Computed values

crystal	space group	case	functional	remark	result
Ti3SiC	Cmcm	Mn substituting for Ti (14-fold site), 1 in 18	LDA	-	near-Fermi-level density of states (DOS, window half-width ≈ 0.4 eV) 0.632 states/eV per atom; spin polarization around the Fermi energy 2.64 %; total spin moment per cell 1.679 μB; maximum atom-resolved spin moment 2.215 μB
trigonal HfCo₂NiSi₅	#156	neutral silicon vacancy (VSi) (site 4 of 5), 36-atom cell	HSE06	-	near-Fermi-level density of states (DOS, window half-width ≈ 0.4 eV) 0.254 states/eV per atom
FeNi2	P-3m1	neutral Fe vacancy, 27-atom cell	PBEsol	-	near-Fermi-level density of states (DOS, window half-width ≈ 0.4 eV) 1.153 states/eV per atom; spin polarization around the Fermi energy -42.05 %; total spin moment per cell 31.89 μB; maximum atom-resolved spin moment 2.599 μB
tetragonal MgLaSn₆	#123	-	PBEsol	-	near-Fermi-level density of states (DOS, window half-width ≈ 0.4 eV) 0.457 states/eV per atom
trigonal SnGeSe₃	#162	bismuth atom occupying a tin lattice site (BiSn), 1 in 6	LDA	doubtful: the cells may differ in a second way, such as a distortion that only some of them made, so their differences needn't come from the stated change	near-Fermi-level density of states (DOS, window half-width ≈ 0.4 eV) 0.302 states/eV per atom
L12 VCo₃	-	antimony atom occupying a cobalt lattice site (Sb_Co), 1 in 24	BLYP	-	near-Fermi-level density of states (DOS, window half-width ≈ 0.4 eV) 0.950 states/eV per atom
VIr3	Pm-3m	Cu substituting for V, 1 in 8	r2SCAN	-	near-Fermi-level density of states (DOS, window half-width ≈ 0.4 eV) 0.645 states/eV per atom
1T-NbSe₂	#164	lead atom occupying a niobium lattice site (PbNb), 25% Pb	r²SCAN+rVV10	-	near-Fermi-level density of states (DOS, window half-width ≈ 0.4 eV) 0.362 states/eV per atom